First-principles data

GeSi₆C [Pm, monoclinic], under biaxial strain of +1% in the (010) plane by PBEsol (remark: doubtful) → near-Fermi-level density of states (DOS, window half-width ≈ 0.2 eV) 0.117 states/eV per atom
nickel monosilicide [P6₃/mmc, hexagonal] by LAK → near-Fermi-level density of states (DOS, window half-width ≈ 0.2 eV) 0.418 states/eV per atom, average Fermi velocity 7.743 10⁵ m/s
bismuth ferrite [R3c, rhombohedral], spin polarization neglected by r2SCAN → near-Fermi-level density of states (DOS, window half-width ≈ 0.2 eV) 0.832 states/eV per atom
Si₃C₂Ge [I-4m2, tetragonal] by vdW-DF → near-Fermi-level density of states (DOS, window half-width ≈ 0.2 eV) 0.193 states/eV per atom
HgZnAl6 [P4/mmm] by PBEsol → near-Fermi-level density of states (DOS, window half-width ≈ 0.2 eV) 0.370 states/eV per atom
CoPt2NiSi4 [Pm] by PBEsol → near-Fermi-level density of states (DOS, window half-width ≈ 0.2 eV) 0.303 states/eV per atom
W2CoGa [Fm-3m], on the lattice of Fe2CoGa by WC → near-Fermi-level density of states (DOS, window half-width ≈ 0.2 eV) 0.722 states/eV per atom, average Fermi velocity 4.091 10⁵ m/s, spin polarization near the Fermi level -49.63 %, largest atomic spin magnetic moment 0.912 Bohr magnetons
CSi₄ [Imma, orthorhombic] by PBE → near-Fermi-level density of states (DOS, window half-width ≈ 0.2 eV) 0.082 states/eV per atom
W₂Ni₃Co₃ [Amm2, orthorhombic], in the W₂Rh₃Co₃ lattice by LDA → near-Fermi-level density of states (DOS, window half-width ≈ 0.2 eV) 0.883 states/eV per atom, largest atomic spin magnetic moment 0.001 Bohr magnetons
HfTa₂Nb₂N₅ [I4/mmm, tetragonal] by PBEsol → near-Fermi-level density of states (DOS, window half-width ≈ 0.2 eV) 0.359 states/eV per atom
PbSi₃C₂Ge₂ [P3m1, trigonal] by GFN1-xTB (tight binding) → near-Fermi-level density of states (DOS, window half-width ≈ 0.2 eV) 0.206 states/eV per atom
LaCuAl₃ [I4mm, tetragonal] by PBE → near-Fermi-level density of states (DOS, window half-width ≈ 0.2 eV) 0.288 states/eV per atom, Drude plasma energy ħω_p averaged over directions 4.159 eV, intraband plasma frequency ωp (E ∥ ab) 4.416 eV, ωp ∥ c 3.589 eV, mean ρ0 × λ over crystal directions 20.18 10⁻¹⁶ Ω m², basal-plane ρλ 18.43 10⁻¹⁶ Ω m²
α-ThSi2-type calcium disilicide by r2SCAN → near-Fermi-level density of states (DOS, window half-width ≈ 0.2 eV) 0.240 states/eV per atom
Al₂SbF [P-6m2, hexagonal] by LDA → near-Fermi-level density of states (DOS, window half-width ≈ 0.2 eV) 0.424 states/eV per atom
CuIn [P-3m1, trigonal] by TPSS → near-Fermi-level density of states (DOS, window half-width ≈ 0.2 eV) 0.354 states/eV per atom
La2RuAlO6 [P4/mmm] by PBE → near-Fermi-level density of states (DOS, window half-width ≈ 0.2 eV) 0.353 states/eV per atom